First-principles data

O2 on O-precovered Ir(211) (9.1 O/nm²), 1.09 nm² surface supercell by optB88-vdW//rev-vdW-DF2 (remark: the same calculation in rev-vdW-DF2 missed its lab check on clean surfaces; the layer rearranges into a higher form than its reference, and a lower one may exist; the layer has a lower arrangement that the search missed; the search may have missed a lower arrangement of the layer) -> chemisorption or physisorption energy (negative if bound) -1.08 eV
adsorbed Co(CH2CHCH2)(CO)3 on CoSi(100) (mixed Co/Si termination, I precoverage 5.1 nm⁻²), 1.56 nm² surface supercell by RPBE//rev-vdW-DF2 (remark: the same calculation in rev-vdW-DF2 missed its lab check on clean surfaces) -> chemisorption or physisorption energy (negative if bound) 0.18 eV
CF4 on the bare GaAs(110) surface, adsorbed as the whole molecule, 0.74 per square nanometre by RPBE-D3//r2SCAN+rVV10 (remark: the same calculation in r2SCAN+rVV10 missed its lab check) -> E_slab+ads − E_slab − E_ads,free -0.10 eV
Ni(EtCp)2 adsorbed on Al/Ni-terminated NiAl(110) precovered with 1.8 CH3CH(CH2)CH3 per nm², 1.64 nm² surface supercell by optB88-vdW//rev-vdW-DF2 (remark: the same calculation in rev-vdW-DF2 missed its lab check on clean surfaces) -> chemisorption or physisorption energy (negative if bound) -1.46 eV
SiCl4 on Si-terminated tetragonal MoSi2(112) with 16.9 preadsorbed Si atoms/nm², 1.24 nm² surface supercell by rev-vdW-DF2 (remark: this method missed its lab check on clean surfaces; the surface itself rearranges; the layer rearranges into a lower form than its reference; the layer has a lower arrangement that the search missed) -> chemisorption or physisorption energy (negative if bound) -0.46 eV, adsorption energy relative to that on the clean surface (positive = destabilized) -0.05 eV
SiMe4 adsorbed on bare MgO(100), adsorbed as the whole molecule, 0.71 per square nanometre by HSE06-D3//r2SCAN+rVV10 (remark: not checked against measurements) -> E_slab+ads − E_slab − E_ads,free -0.63 eV
SiMe3(NHSiMe3) adsorbed on bare rutile SnO2(110), adsorbed as the whole molecule, 0.78 per square nanometre by rev-vdW-DF2//r2SCAN+rVV10 (remark: not checked against measurements; depends on the slab's thickness; at best metastable, as a reacted form is lower in r2SCAN+rVV10) -> E_slab+ads − E_slab − E_ads,free -1.77 eV
Pt(MeCp)Me3 adsorbed on hydroxylated bixbyite In2O3(111), with 3.4 bridging OH per nm², adsorbed as the whole molecule, 0.56 per square nanometre by r2SCAN+rVV10 (remark: not checked against measurements) -> E_slab+ads − E_slab − E_ads,free -1.01 eV